{"compound": "rhombohedral ordered Hf0.75Ti0.25Fe2", "space_group": "No. 160", "method": "r2SCAN", "magnetisation [T]": 0.99, "spin polarisation at Fermi level [%]": -5}
{"compound": "orthorhombic NaTi3F10", "space_group": "No. 43", "method": "r2SCAN+U", "magnetisation [T]": 0.17}
{"compound": "Y3CoGe2", "space_group": "Pnma", "method": "r2SCAN", "magnetisation [T]": 0.006, "spin polarisation at Fermi level [%]": -53}
{"compound": "monoclinic K3AcNp2S6", "space_group": "No. 12", "method": "r2SCAN+rVV10", "magnetisation [T]": 0.28}
{"compound": "trigonal Cs2AgNpI6", "space_group": "No. 164", "method": "r2SCAN+U", "magnetisation [T]": 0.10}
{"compound": "K2CeCuF8", "space_group": "P-1", "method": "r2SCAN", "magnetisation [T]": 0.061}
{"compound": "trigonal BaGa(PO4)2", "space_group": "No. 147", "method": "r2SCAN", "magnetisation [T]": 0.073, "spin polarisation at Fermi level [%]": -100}
{"compound": "monoclinic ZnV3O(PO4)3", "space_group": "No. 4", "method": "r2SCAN+U", "magnetisation [T]": 0.29}
{"compound": "triclinic La2CuRhO6", "space_group": "No. 2", "method": "r2SCAN+U", "magnetisation [T]": 0.19, "spin polarisation at Fermi level [%]": -100}
{"compound": "tetragonal EuIrGeH", "space_group": "No. 129", "method": "r2SCAN", "magnetisation [T]": 1.18, "spin polarisation at Fermi level [%]": 80}
{"compound": "orthorhombic Y6FeAs2", "space_group": "No. 26", "method": "r2SCAN", "magnetisation [T]": 0.12, "spin polarisation at Fermi level [%]": 31}
{"compound": "orthorhombic Mn5Co6Ge", "space_group": "No. 71", "method": "r2SCAN", "magnetisation [T]": 1.78, "spin polarisation at Fermi level [%]": 99}
{"compound": "TlCr2Br6", "space_group": "P-31m", "method": "r2SCAN+U+rVV10", "magnetisation [T]": 0.30, "spin polarisation at Fermi level [%]": 100}
{"compound": "monoclinic Fe7Ni3", "space_group": "No. 12", "method": "r2SCAN", "magnetisation [T]": 2.23, "spin polarisation at Fermi level [%]": -60, "observed": "Fe0.7Ni0.3 (alloy, fcc, Fm-3m): saturation moment per atom = 1.16 μB (powder, 5 K, 5 μm single-crystal particles, magnetization curve extrapolation)"}
{"compound": "monoclinic Hf2Co3Zn2", "space_group": "No. 12", "method": "r2SCAN", "magnetisation [T]": 0.36, "spin polarisation at Fermi level [%]": 42}
{"compound": "LaCo4Cu", "space_group": "P-6m2", "method": "r2SCAN", "magnetisation [T]": 0.77, "spin polarisation at Fermi level [%]": -57}